Calculated properties

formula; symmetry; case; method; remark; elastic Debye temperature [K]
TiWO4; Cmmm, orthorhombic; 1/1 superlattice; SevenNet-0 (machine-learned potential); doubtful: it relaxed to a cell whose proportions differ from the given one's by over 8%; 351.9